Computed values

According to r2SCAN+rVV10, tetragonal BeMgSe$_2$ (P$\bar{4}$m2) (temperature: 300, grain: 20) has a r2SCAN BTE lattice thermal conductivity along c at 300 K of 20.52 W/mK.

According to r2SCAN meta-GGA, cubic InAuZr (F$\bar{4}$3m) (temperature: 300) has a r2SCAN BTE lattice thermal conductivity along c at 300 K of 12.75 W/mK.

According to r2SCAN+rVV10, orthorhombic CuTlSe$_4$ (P2$_1$2$_1$2$_1$) (temperature: 300) has a r2SCAN BTE lattice thermal conductivity along c at 300 K of 0.28 W/mK.

At the r2SCAN+rVV10 level, cubic MgTe (F$\bar{4}$3m) (temperature: 300) shows a r2SCAN BTE lattice thermal conductivity along c at 300 K of 15.29 W/mK.

According to r2SCAN meta-GGA, WPbO$_4$-III (P2$_1$/c) (temperature: 300) has a r2SCAN BTE lattice thermal conductivity along c at 300 K of 0.79 W/mK.

At the r2SCAN meta-GGA level, AlGe2Si2As (P3m1) (temperature: 300) shows a r2SCAN BTE lattice thermal conductivity along c at 300 K of 64.23 W/mK and a lattice thermal conductivity enhancement on isotopic purification at 300 K (r2SCAN) of 22.4 %.

According to r2SCAN meta-GGA, KLuMg6Se4S4 (P-3m1) (temperature: 300) has a r2SCAN BTE lattice thermal conductivity along c at 300 K of 1.78 W/mK.

According to r2SCAN meta-GGA, half-Heusler IrTaGe (temperature: 300) has a r2SCAN BTE lattice thermal conductivity along c at 300 K of 34.78 W/mK.